Calculations on an interfacial Si dangling bond (O₂Si back-bonds) at the Si(001)/SiO2 interface, structural model 2 (0.9 Å into the amorphous SiO2 from interface 1) with HISS (remark: one site in one model; one charge is only metastable; a nearby site is lower; a lower state of another sort isn't counted; the same calculation in HSE06 missed its lab check) yield a defect level (0/-1) above EV of silicon of 1.68 eV.

With TASK, we obtain for interstitial H near the Si(001)/Si4O5N2 interface (2.5 Å into the Si from interface 2, bonded to 2 Si at charge +1, bonded to 1 Si at charge -1) (remark: one site in one model; a metastable level in HSE06; its depth differs with its charge; the same calculation in HSE06 missed its lab check) a defect level (+1/0) above EV of silicon of 0.55 eV and a defect level (0/-1) above EV of silicon of 0.33 eV.

Calculations on interstitial H near the interface of HfO2/SiO2 on Si(001) (0.7 Å into the Si from interface 1, the upper (001) face of Si against SiO2, bonded to 2 Si at charge +1, bonded to 1 Si at charge -1) with TASK (remark: one site in one model; a metastable level in HSE06; the same calculation in HSE06 missed its lab check) yield a defect level (+1/0) above EV of silicon of 0.72 eV and a defect level (0/-1) above EV of silicon of 0.81 eV.

With r²SCAN, we obtain for interstitial H near the interface of Si2N2O on Si(001) (4.5 Å into the amorphous Si2N2O from interface 2, bonded to 1 N at charge +1, bonded to 2 Si at charge -1) (remark: one site in one model; one charge is only metastable; the same calculation in HSE06 missed its lab check) a defect level (0/-1) above EV of silicon of -0.35 eV.

With HISS, we obtain for a vacant O site near the interface of the ZrO2/SiO2 stack on the (001) face of Si (2.2 Å into the amorphous SiO2 from interface 1, the upper (001) face of Si against SiO2, at a site bonded to 2 Si) (remark: one site in one model; one charge is only metastable; not converged with the cell's size; the same calculation in HSE06 missed its lab check) a defect level (+2/+1) above EV of silicon of -0.62 eV, a defect level (+2/0) above EV of silicon of -0.75 eV and a defect level (+1/0) above EV of silicon of -0.89 eV.

With HSE06, we obtain for a Si dangling bond (backed by two Si and one O) with P in place of the Si near the interface of HfO2 on Si(001) (0.5 Å into the Si from interface 1, the upper (001) face of Si against HfO2) (remark: one site in one model; a metastable level; this method missed its lab check) a defect level (-1/-2) above EV of silicon of 0.78 eV.

Calculations on an O vacancy near the interface of Al2O3 on Si(001) (6.7 Å into the amorphous Al2O3 from interface 1, the upper (001) face of Si against Al2O3, at a site bonded to 3 Al) with r²SCAN (remark: one site in one model; includes a wider rearrangement of the stack; not converged with the cell's size; a lower structure may be missing; the same calculation in HSE06 missed its lab check) yield a defect level (+2/0) above EV of silicon of 0.29 eV.

With HSE06, we obtain for a single Si vacancy in the near-interface region of Si3N4 on (001)-oriented Si (3.8 Å into the Si from interface 1) (remark: one site in one model; a metastable level; includes a wider rearrangement of the stack; this method missed its lab check) a defect level (+2/+1) above EV of silicon of 0.17 eV.

With HISS, we obtain for interstitial H near the interface of Hf0.5Zr0.5O2/SiO2 on Si(001) (0.3 Å into the amorphous SiO2 from interface 4, the lower (001) face of Si against SiO2, bonded to 1 O at charge +1, bonded to 1 Si at charge -1) (remark: one site in one model; its depth differs with its charge; the same calculation in HSE06 missed its lab check) a defect level (+1/-1) above EV of silicon of 0.70 eV.

Calculations on a Si vacancy near the interface of pseudomorphic Si0.75Ge0.25 on Si(001) (4.8 Å into the Si from interface 1, at a site bonded to 4 Si) with HSE06 (remark: one site in one model; one charge is only metastable; this method missed its lab check) yield a defect level (+1/0) above EV of silicon of 0.16 eV and an Ec − E(+1/0), Si of 0.96 eV.